Simulation summary

formula	space group	system	method	remark	theoretical band gap [eV]	experimental value
Au1 Ge1 Rh2	Fm-3m	in the Rh<sub>2</sub>CuGe lattice	hybrid DFT (HSE06)	-	0.00	-
NaPb4Ta3O12	Im-3m	on the lattice of NaBa4Ta3O12	vdW-DF2	-	2.39	-
Ni2 O7 Sc2	Fd-3m	-	hybrid DFT (HSE06)	doubtful: the k-points may have missed a band edge, or a crossing of bands	1.84	-
Bi1 In1 Te3	R3m	-	DFT (LDA)	doubtful: the gap is so narrow that the bands may be crossed or inverted	0.08	-
Br6 C2 Zn1	P2<sub>1</sub>/c	2 GPa	HSE06+D3	-	3.40	-
Hf2 S1 Se5 Ti1	P3m1	(0001)-plane biaxial strain: +1.5%, cell clamped out of plane	DFT (LDA)	doubtful: the gap is so narrow that the bands may be crossed or inverted	0.10	-
Al1 Ga1 In1 O6 Sc1	R3	-	DD-PBE0	-	4.84	-
NpCo2Ge2	I4/mmm	-	rev-vdW-DF2+U+SOC	-	0.00	-
chalcopyrite silver indium telluride	-	3 GPa	HSE12	-	1.41	AgInTe2 (chalcopyrite, I-42d) at ambient pressure: band gap 0.96 eV
ordered Na<sub>0.8</sub>Cs<sub>0.2</sub>H	R-3m	-	DFT (LDA)	-	1.77	-
BaCuPS4	I-4	+4.5% biaxial strain in the (001) plane	hybrid DFT (HSE06)	-	3.42	-
Pt1 S7 Sn3 Te1	R3m	-	LC-ωPBE	-	5.53	-
In3 Pu1	P4/mmm	biaxially strained by +1.6% in the (001) plane	hybrid DFT (HSE06)	not the ground state	0.00	-
silver aluminum selenide	P3m1	-	hybrid DFT (HSE06)	-	1.89	AgAlSe2 (chalcopyrite, I-42d): band gap 2.55 eV
Cr1 Cs1 H6 Mg1 Rb1	P3m1	in the ferromagnetic phase	HSEsol	-	1.93	-
ReMn2Ga	Fm-3m	-	vdW-DF-cx	-	0.00	-
In3VO7	R3m	+2% biaxial strain in the (0001) plane	DD-PBE0	-	4.84	-
Ag1 B1 Ga1 Na1 O4	I-4	-	hybrid DFT (HSE06)	-	3.08	-
TaMo3S8	Imm2	-	vdW-DF2	-	0.00	-
cobalt(III) chloride	P-31m	-	DFT (LDA)	-	0.93	-
Ba1 O3 Ta1	Pm-3m	-	PBEsol+SOC	-	0.00	-
C2H4N4	P21/c	at 1 GPa	optB88-vdW	-	5.00	-
ordered SnSe<sub>0.5</sub>Te<sub>0.5</sub>	-	freestanding sheet	sX-LDA	-	0.73	-
Be2Si2BiAs3	C2	-	hybrid DFT (HSE06)	-	1.09	-